DFT results

At the DFT (PBEsol) level, Fe5Co6Si (iron cobalt silicide) (space group Immm, No. 71) shows a lowest q = 0 optical phonon frequency ν_opt (minus sign if imaginary) of 117.4 cm^-1.
At the N12 level, the Na_Ag defect (5-fold site) in Ag6SiSO8 (space group I41/amd, No. 141) (1/12 substitution) (remark: doubtful: it includes the strain energy of another functional's geometry) shows a ΔE_sub of -2.54 eV.
According to rMS-RPBEl, the neutral O_i defect in ZnSrSbF (space group P4/nmm, No. 129) (simulation box of 32 atoms) has a calculated maximum bandgap in the neighbourhood of the Fermi energy of 0.490 eV and a calculated energy gap between occupied and unoccupied states of 0.490 eV.
At the HSE06+D3(BJ) level, the neutral V_Be defect in BeSe (beryllium selenide) (space group P4/nmm, No. 129) (64-site supercell, μ_Se at the Se-rich limit) (remark: doubtful: it includes the strain energy of another functional's geometry) shows an energy of formation of 2.18 eV.